Calculated properties

When Se vacancy in BaAsSe3 (space group P21/c) (site 4e at 0.36 0.5 0.27, in the growth that favours it most) is calculated with r2SCAN+rVV10 with HSE06 band edges (remark: further charges may be stable), the formation energy (E_F = E_g/2) is 0.62 eV.
We ran r2SCAN with HSE06 band edges on Fe on Zn's site in Zn3InGaO6 (space group R3m) (site 3a at 0 0 0.12, in the growth that favours it most) (remark: further charges may be stable) and found that its formation energy (E_F = E_g/2) is -0.99 eV.
We ran r2SCAN with HSE06 band edges on a thulium substitutional on calcium in monoclinic Ca4Ta2O9 (space group P2_1/c, no. 14) (2d position, fractional coordinates 0.5, 0, 0.5, optimal growth conditions for forming this defect) (remark: further charges may be stable) and found that its formation energy (E_F = E_g/2) is -1.63 eV.
We ran r2SCAN with HSE06 band edges on Si on Ga's site in InGa2N3 (space group Cmc21) (in equilibrium with the phases into which the crystal would decompose) (remark: further charges may be stable) and found that its formation energy (E_F = E_g/2) is -0.73 eV.
We ran r2SCAN+rVV10 with HSE06 band edges on antisite magnesium on the arsenic sublattice in trigonal RbMgAsI6 (space group P312, no. 149) (assuming phase equilibrium with the bulk decomposition products) (remark: further charges may be stable) and found that its formation energy (E_F = E_g/2) is 0.12 eV.
When a chlorine substitutional on oxygen in monoclinic Zn2WO4 (space group C2/c, no. 15) (8f site at (0.15, 0.29, 0.68), most favorable growth conditions for the defect) is calculated with r2SCAN with HSE06 band edges (remark: further charges may be stable), the formation energy (E_F = E_g/2) is 1.66 eV.
We ran r2SCAN with HSE06 band edges on a hydrogen interstitial in tetragonal SrZnPF (space group P4/nmm, no. 129) (at the allowed chemical potentials that minimize its formation energy) and found that its formation energy (E_F = E_g/2) is 1.55 eV.
We ran r2SCAN+rVV10 with HSE06 band edges on a silicon substitutional on arsenic in zinc-blende InAs (space group F-43m, no. 216) (at the allowed chemical potentials that minimize its formation energy) and found that its formation energy (E_F = E_g/2) is 1.08 eV.